Computed values

According to RPBE//rev-vdW-DF2, the surface reaction CH2CCH* + O* ⟶ CHCCH* + OH* on the Ru(10-11) slab (remark: not checked against measurements) has a reaction energy with each species adsorbed separately of 0.24 eV.

At the rev-vdW-DF2//r2SCAN+rVV10 level, the reaction MoO2Cl2 → MoO2Cl* + Cl* at a full inhibitor layer of methanesulfonic acid (bound by MeSO3H → CH3SO3* + ½ H2; 5.9 per nm²) on bare molybdenum(110) (in-plane cell area 1.54 nm²) (remark: not checked against measurements; includes a rearrangement of the surface; the inhibitors move aside, over an unknown barrier) shows an adsorbed-product state energy with respect to the isolated reactants of 0.27 eV.